Within r2SCAN, Cr substituting for Fe in FePt3 [P4/mmm] (1 in 8) is found to have a D(E) averaged from about 0.4 eV below to about 0.4 eV above E$_{F}$ of 0.761 states/eV per atom, a DOS spin polarization near E$_{F}$ of -11.27 %, a cell spin magnetic moment of 2.112 μ_B and a maximum site-projected spin moment of 3.539 μ_B.

Tin incorporated on the gallium sublattice in rhombohedral HfZn$_{3}$Ga$_{3}$ [R$\bar{3}$m, No. 166] (1 of 12 replaced) was studied in HSE06, where its D(E) averaged from about 0.4 eV below to about 0.4 eV above E$_{F}$ equals 0.200 states/eV per atom.

the rhombohedral Au$_{2}$GeSb (11$\bar{2}$0) surface [R$\bar{3}$m, No. 166] (4.0 Å thick layer) was studied in HISS (remark: doubtful: it includes the strain energy of another functional's geometry), where its E$_{surf}$ equals 0.58 J/m².

Within r2SCAN, triclinic Ga$_{4}$Al$_{3}$AsSb$_{6}$ [P1, No. 1] is found to have a lattice parameter a of 4.311 Å, a b-axis length of 4.312 Å and a length of lattice vector c of 24.70 Å.

Platinum incorporated on the gold sublattice in L12 AuCu$_{3}$ (1 of 8 replaced) was studied in N12 (remark: doubtful), where its substitution energy equals -0.57 eV.

the tetragonal Mg$_{5}$Rh$_{4}$Pt (110) surface [P4/mmm, No. 123] (6.6 Å thick layer) was studied in r2SCAN, where its average nearest-neighbor distance equals 2.638 Å, its slab thickness d between the centres of the outermost atoms equals 4.598 Å and its shortest nearest-neighbor distance equals 2.590 Å.

Within BEEF-vdW, carbon incorporated on the arsenic sublattice (site 6 of 6) in monoclinic ordered GaP$_{0.25}$As$_{0.75}$ [Cm, No. 8] (1 of 12 replaced) (remark: doubtful: it includes the strain energy of another functional's geometry) is found to have a substitution energy of 2.56 eV.

Within r2SCAN, triclinic Ti$_{8}$C$_{3}$N$_{5}$ [P$\bar{1}$, No. 2] is found to have a D(E) averaged from about 0.4 eV below to about 0.4 eV above E$_{F}$ of 0.335 states/eV per atom.

Within B1WC, a neutral antimony-on-bromine antisite in cubic Sr$_{3}$SbBr$_{3}$ [Pm$\bar{3}$m, No. 221] (28-atom host supercell) is found to have a calculated maximum bandgap in the neighbourhood of the Fermi energy of 0.793 eV, a cell spin magnetic moment of 2 μ_B and a maximum site-projected spin moment of 0.736 μ_B.

Within HSE06, the (100) surface of CdHg4S2Se3 [I-4m2] (4.3 Å film) is found to have an EA of 3.86 eV.

Within HSE06, a neutral niobium-site vacancy in tetragonal YNb$_{2}$Pd$_{9}$ [P4/mmm, No. 123] (24-atom supercell, referenced to the pure elements) (remark: doubtful: it includes the strain energy of another functional's geometry) is found to have a defect formation enthalpy ΔH$_{f}$ of 0.62 eV.

orthorhombic ScAuSnS$_{2}$Se [Cmcm, No. 63] was studied in HSE06, where its calculated band-gap energy equals 0.92 eV.

Within PBEsol, rhombohedral Co$_{4}$CdSi$_{3}$ [R3, No. 146] is found to have a D(E) averaged from about 0.4 eV below to about 0.4 eV above E$_{F}$ of 0.802 states/eV per atom, a DOS spin polarization near E$_{F}$ of -25.25 % and a maximum site-projected spin moment of 0.422 μ_B.

rhombohedral ordered MgSe$_{0.5}$Te$_{0.5}$ [R$\bar{3}$m, No. 166] was studied in LDA, where its electron effective mass equals 0.24 m₀.

rhombohedral Ag$_{3}$Al$_{4}$ [R$\bar{3}$m, No. 166] was studied in MACE-MPA-0 (machine-learned potential) (remark: without LO-TO splitting), where its highest Γ-point phonon frequency equals 274 cm⁻¹.

monoclinic Zr$_{2}$CoSi$_{2}$ [C2/m, No. 12] was studied in HSE12s, where its D(E) averaged from about 0.2 eV below to about 0.2 eV above E$_{F}$ equals 0.484 states/eV per atom.

Within AM05, bismuth incorporated on the magnesium sublattice (next to 2 S and 2 Te) in triclinic Mg$_{3}$Zn$_{3}$S$_{2}$Te$_{4}$ [P1, No. 1] (1 of 9 replaced) (remark: doubtful: it includes the strain energy of another functional's geometry) is found to have a substitution energy of 2.95 eV.

The (100) surface of Cs2MgCl4 [I4/mmm] (7.6 Å film) was studied in N12-SX, where its calculated band-gap energy equals 4.94 eV.

Within optB88-vdW, the tetragonal TaRh$_{4}$Al$_{5}$ (110) surface [P4/mmm, No. 123] (8.3 Å thick layer) is found to have a work function of 4.87 eV.

Hg2SiS4 [I-42m] was studied in HSE06, where its calculated minimum direct energy gap equals 2.387 eV.

Within PBEsol, the hexagonal Hf$_{2}$GaC (11$\bar{2}$0) surface [P6$_{3}$/mmc, No. 194] (4.9 Å thick layer) is found to have an E$_{surf}$ of 2.48 J/m².

Within PBEsol, cobalt incorporated on the platinum sublattice in fluorite-type PtSn$_{2}$ (1 of 8 replaced) is found to have a substitution energy of 1.01 eV.

Within LDA, monoclinic InRhCu$_{10}$ [Cm, No. 8] is found to have a D(E) averaged from about 0.4 eV below to about 0.4 eV above E$_{F}$ of 0.361 states/eV per atom.

monoclinic Pt$_{4}$S$_{3}$Se$_{3}$Te$_{2}$ [Cm, No. 8] was studied in LDA (remark: doubtful: it includes the strain energy of another functional's geometry), where its ΔH$_{f}$ equals -0.41 eV/atom.